Within LDA (VWN), MnNbB4 in Pmmm, orthorhombic is found to have a DOS near E_F (about ±0.4 eV) of 0.413 states/eV per atom and a maximum atom-resolved spin moment of 1.846 μB. ZrSSe in C2/m (+0.75% uniaxial strain along [010]) was studied in PBE+D3(BJ), where its energy difference ΔE with respect to the unstrained lattice equals 0.467 meV/atom and its uniaxial tensile stress (negative in compression) equals 0.856 GPa. AlSc2YN4 in Cm, monoclinic (-1% biaxial strain in the (001) plane) was studied in PBEsol, where its computed min. direct gap equals 1.133 eV. BiAlSr2O6 in Fm-3m, cubic (at 9 GPa) was studied in PBEsol, where its volume per atom equals 11.9 Å3/atom.